Simulation summary

A boron-on-nitrogen antisite (B_N) in h-boron nitride (at the measured lattice, charge +1, spin 1/2, about C1 symmetry, nucleus: B with 3 B at 1.69 to 1.83 Å and 1 N at 1.77 Å, part of the defect and with the most spin) was studied in DD-PBE0 on HSE06 geometries (remark: the state is in doubt), where its isotropic hyperfine parameter a for ¹¹B equals 12.8 MHz, its ¹¹B anisotropic hyperfine constant b (A∥ = a + 2b) equals 33.5 MHz, its ¹¹B nuclear quadrupole coupling eQV_zz/h equals -3.51 MHz and its ∫(ρ↑ − ρ↓) dV over the atom's Voronoi cell equals 0.385 electrons.